Calculated properties

With r²SCAN, we obtain for Sc2Ni6Ge (space group C2/m) a formation energy of -0.44 eV/atom.
Calculations on In2GeTe (space group #115) with r2SCAN+rVV10 yield a formation energy of -0.20 eV/atom.
With r²SCAN, we obtain for Sc2Ir3Al (space group #164) a formation energy of -1.08 eV/atom.
Calculations on MnAl2Si (space group #136) with r²SCAN yield a formation energy of -0.15 eV/atom.
Calculations on Bi3TaO7 (space group P-1) with r²SCAN yield a formation energy of -1.92 eV/atom.
With r2SCAN+rVV10, we obtain for Ca6GaN5 (space group #193) a formation energy of -1.02 eV/atom.
Calculations on Cd4MnSeS4 (space group I-4) with r2SCAN+rVV10 yield a formation energy of -0.83 eV/atom.
With r²SCAN, we obtain for NiAsS (space group P213) a formation energy of -0.38 eV/atom.
With r²SCAN, we obtain for La3Ag4Sn4 (space group #71) a formation energy of -0.65 eV/atom.
With r2SCAN+rVV10, we obtain for Sr4Hf3O10 (space group I4/mmm) a formation energy of -3.60 eV/atom.
With r²SCAN, we obtain for Li2BaBi2 (space group #129) a formation energy of -0.83 eV/atom.
Calculations on LiIrO4 (space group #14) with r²SCAN yield a formation energy of -0.95 eV/atom.